Simulation summary

monoclinic Cu$_2$SiS$_3$(010) slab, slab: large | the study of adsorption in HSE06+D4 (starting from r²SCAN's structures) (remark: at this coverage) | adsorption energy ΔE_H calculated with HSE06+D4 0.23 eV
tetragonal Ti$_5$MoN$_6$ [P4/mmm, #123] | r2SCAN meta-GGA | crystal density 6.05 g/cm3 | decomposition energy ΔE$_d$ (compound minus competing phases) 62 meV/atom | E$_{coh}$ per atom 6.46 eV/atom | N(E$_F$) 0.44 per eV per atom
MgZnTe2 [I-42d], Li on Mg's site | the study of a defect (r²SCAN, against HSE06's band edges, with one trapped carrier's self-interaction removed) | defect formation energy E$_f$ (E$_F$ at midgap, most favorable chemical potentials) -0.09 eV
monoclinic CaTa$_2$F$_{12}$ [P2$_1$, #4] | r²SCAN+rVV10 | crystal density 4.91 g/cm3 | decomposition energy ΔE$_d$ (compound minus competing phases) 7 meV/atom | E$_{coh}$ per atom 5.65 eV/atom
tetragonal CsSr$_3$Zn$_3$Si$_{20}$ [P4$_2$/mmc, #131] | r2SCAN meta-GGA | crystal density 3.42 g/cm3 | decomposition energy ΔE$_d$ (compound minus competing phases) 15 meV/atom | E$_{coh}$ per atom 4.02 eV/atom | N(E$_F$) 0.16 per eV per atom
FeCo2Rh9 [P-3m1] | r2SCAN meta-GGA | volume 13.3 Å^3/atom
cubic KBa$_4$Sr$_3$Ir$_4$Ta$_4$O$_{24}$ [P-43m, #215] | r2SCAN meta-GGA | formation energy per atom -2.60 eV/atom
tetragonal MgTaNbO$_6$(110) slab [P-42$_1$m, #113] | r2SCAN meta-GGA | H$_2$ adsorption energy ΔE$_{ads}$ in the molecular state from r2SCAN -0.25 eV
orthorhombic Ba$_5$NiBi$_2$ [Pbam, #55] | r²SCAN+rVV10 (remark: the magnetic order is undecided) | max. atomic moment 0.12 μ_B | magnetisation μ$_{0M}$ 0.03 T | modulus of the electron spin polarization P(E$_F$) 52 %
cubic Tl$_2$Pd$_2$O$_7$ [Fd-3m, #227] | r2SCAN meta-GGA | bulk elastic modulus 191 GPa
tetragonal SrCoN [P4$_2$/mmc, #131] | r2SCAN meta-GGA | crystal density 5.26 g/cm3 | decomposition energy ΔE$_d$ (compound minus competing phases) 10 meV/atom | E$_{coh}$ per atom 4.35 eV/atom | N(E$_F$) 0.06 per eV per atom
ferroelastic tripotassium sodium diselenate(001) slab | r2SCAN meta-GGA | surface formation energy 0.38 J/m2
Be<sub>2</sub>Rh<sub>3</sub>Er(101) surface [Imma] | DFT (PBEsol) | surface formation energy 2.10 J/m2
tetragonal NiPd$_3$S$_4$ [P4$_2$/m, #84] | r2SCAN meta-GGA | G 37 GPa | tensile modulus 101 GPa
NbIr8 [I4/mmm] | r2SCAN meta-GGA | volume 14.5 Å^3/atom
HoScRe3Os [P63mc], (11-22) surface | r2SCAN meta-GGA | surface formation energy 2.62 J/m2
SrGa$_2$Si$_2$O$_8$ feldspar | r2SCAN meta-GGA | average surface energy γ$_{avg}$ of the Wulff particle 1.10 J/m2 | Wulff area ratio A$_{hkl}$/A$_{total}$ for the dominant form 28 % | Wulff shape flatness 1.02 | elongation ratio of the Wulff shape 1.13 | sphericity of the Wulff shape 0.92 | energy of formation of a 5 nm nanocrystal -2.639 eV/atom
trigonal CaTiTeO$_6$ [P312, #149] | r²SCAN+rVV10 | crystal density 4.54 g/cm3 | decomposition energy ΔE$_d$ (compound minus competing phases) -26 meV/atom | E$_{coh}$ per atom 5.47 eV/atom
wurtzite AlAs [P63mc], (10-10) surface, slab: large | the study of adsorption in HSE06 (starting from r²SCAN's structures) | CO adsorption energy (HSE06) -0.45 eV
tetragonal CaSc$_2$Pt$_3$ [P4/mmm, #123], helium interstitial defect | r2SCAN meta-GGA | He–host binding energy for a single guest atom -2.11 eV | relaxation volume of one He interstitial 9.9 Å3 | change in total magnetization of the cell upon insertion of one He atom 0.00 μ_B
TlBi4In7S18 [Pm] | HSE06+D3 | volume 22.6 Å^3/atom
orthorhombic Hf$_2$N$_2$Po [Immm, #71] | r2SCAN meta-GGA | G 55 GPa | tensile modulus 143 GPa
Fe5Ni6Ga [P-3m1] | r2SCAN meta-GGA | G 46 GPa | tensile modulus 128 GPa
tetragonal Zr$_2$TiGeO$_8$ [I-42m, #121] | r2SCAN meta-GGA | crystal density 5.73 g/cm3 | decomposition energy ΔE$_d$ (compound minus competing phases) 93 meV/atom | E$_{coh}$ per atom 6.63 eV/atom
tetragonal Co$_5$Rh$_{16}$Ge$_7$ [P4/mmm, #123] | r2SCAN meta-GGA | crystal density 10.27 g/cm3 | decomposition energy ΔE$_d$ (compound minus competing phases) 53 meV/atom | E$_{coh}$ per atom 5.23 eV/atom | N(E$_F$) 0.40 per eV per atom
tetragonal Cu$_{29}$S$_4$ [P4mm, #99] | r²SCAN+rVV10 | magnetization M 0.00 μB per atom
monoclinic SrNiO$_2$ [C2/c, #15] | r2SCAN meta-GGA | bulk elastic modulus 71 GPa
tetragonal Ti$_3$AlGeSi$_4$(001) slab [I4$_1$/amd, #141] | r2SCAN meta-GGA | surface formation energy 1.67 J/m2
hexagonal titanium monotelluride [P6$_3$/mmc, #194] | r2SCAN meta-GGA | crystal density 6.29 g/cm3 | decomposition energy ΔE$_d$ (compound minus competing phases) 57 meV/atom | E$_{coh}$ per atom 4.24 eV/atom | N(E$_F$) 0.48 per eV per atom
Rh3Pd5Zn6Te [Pmm2] | r2SCAN meta-GGA | formation energy per atom -0.48 eV/atom
monoclinic CuGeSiO$_5$ [P2$_1$/m, #11] | r²SCAN+U+rVV10 | E$_{exfol}$ 31.8 meV/Å^2 | exfoliation energy E$_{exf}$ (dispersion term omitted) 15.2 meV/Å^2
tetragonal BaSnAs$_2$(211) slab [I-42d, #122] | r²SCAN+rVV10 (remark: perhaps lowered by a distortion) | surface formation energy 0.63 J/m2